First-principles data

Ru2HfGe2 (I4/mmm, tetragonal) by HSE => calculated Eg 0.0 eV
AgGaGeSe4 (I-4, tetragonal), +2.4% uniaxial strain parallel to [100] by HSE => calculated Eg 2.1 eV; vs expt.: unstrained AgGaGeSe4 (tetragonal): band gap 2.27 eV
CoRu3Sn8 (P422, tetragonal) by PBEsol+DMFT => highest long-lived on-site d-electron moment in the paramagnetic (PM) phase 0.247 μB, maximum instantaneous local moment of a d shell 1.457 μB, mass enhancement factor 1.221
GaAlBP3 (P3m1, trigonal), (0001) plane strained biaxially by +0.75% by GW (G0W0 from HSE06) => calculated direct gap Eg,dir 2.168 eV
LaIrIn5 (P4/mmm) by HISS+SOC => calculated Eg 0.0 eV
cadmium diarsenide (CdAs2) (I4122, tetragonal), -1.5% uniaxial strain parallel to [110] by r²SCAN => strain energy per atom 1.219 meV/atom, axial stress under uniaxial loading (tensile positive) -1.025 GPa
Y6TeS12 (R-3, rhombohedral) by GGA-PBEsol => formation energy -1.7 eV atom⁻¹
Li2GaAlSe4 (I-42m) by PBE0+SOC => calculated Eg 3.3 eV
Sc2VC2 (C2/c, monoclinic) by MACE-MPA-0 (machine-learned potential) => bulk modulus K 136 GPa
AlB2-type BaGa2 by HSEsol+SOC => average DOS within approximately ±0.4 eV of the Fermi level 0.447 states/eV per atom
davemaoite (calcium metasilicate) (Pm-3m, cubic), +1% uniaxial strain parallel to [001] by r²SCAN => volumetric mass density 4.219 g cm⁻³, ⟨dNN⟩ 1.932 Å, minimum first-shell coordination distance d_min of Ca 2.518 Å, longest Ca bond length in the first coordination shell 2.534 Å, average lateral strain -0.297 %; vs expt.: unstrained CaSiO3 (perovskite, Pm-3m): density 4.25 g/cm³
GdScO2 (R-3m, rhombohedral), at 12 gigapascals by HSE => maximum site-projected spin moment 6.924 μB
tetragonal zirconia, at 15 gigapascals by DD-RSH-CAM => calculated direct gap Eg,dir 6.822 eV; vs expt.: ZrO2 (tetragonal, P42/nmc): smallest direct gap 5.87 eV (film, nanostructure, 5 nm layers in Al2O3 nanolaminate, Al2O3 absorption subtracted, optical transmission and reflection)
ordered Si0.5Ge0.5 (P-3m1, trigonal) by MS2 => cell volume per atom 21 A^3/atom
AgNi2AlO4 (I-42m, tetragonal), (110) plane strained biaxially by +2.4% by r²SCAN (remark: doubtful: the cells may differ in a second way, such as a distortion that only some of them made, so their differences needn't come from the stated change; without LO-TO splitting) => top zone-centre optical mode 726 cm-1
ZrAuGa (F-43m) by SevenNet-l3i5 (machine-learned potential) => aggregate compressional wave velocity VP 3.883 km s⁻¹, polycrystalline transverse sound velocity 1.604 km s⁻¹, Debye temperature from elastic wave velocities 195.2 K
LuCuGe (P63mc, hexagonal) by MS0 => formation energy -0.7 eV atom⁻¹
LaRhGa3 (I4mm, tetragonal) by GGA-PBEsol (remark: without LO-TO splitting) => top zone-centre optical mode 242 cm-1
nickel phosphorus triselenide (NiPSe3) (C2/m, monoclinic) by r2SCAN+SOC (remark: not the ground state) => maximum site-projected spin moment 1.334 μB, largest orbital moment magnitude on any atom 0.068 μB
Ti3InN (Pm-3m) by vdW-DF-cx => cell volume per atom 14 A^3/atom
La2Al3C (Imm2, orthorhombic) by GGA-PBEsol => volumetric mass density 4.931 g cm⁻³, ⟨dNN⟩ 2.470 Å, a-axis length 3.854 Å, unit cell dimension b 9.338 Å, lattice constant c 6.938 Å, average Al-site bond length (3 nearest neighbors) 2.366 Å
ordered Sr0.5Ca0.5ScAsO (Pm, monoclinic) by MACE-MPA-0 (machine-learned potential) => cell volume per atom 22 A^3/atom
CdCN2 (R-3m), +0.5% biaxial strain in the (0001) plane by r2SCAN+D3(BJ)-ATM (remark: without LO-TO splitting) => top zone-centre optical mode 2044 cm-1
ordered K2Se0.5Te0.5 (R-3m, rhombohedral) by r²SCAN => total (electronic + ionic) dielectric constant 6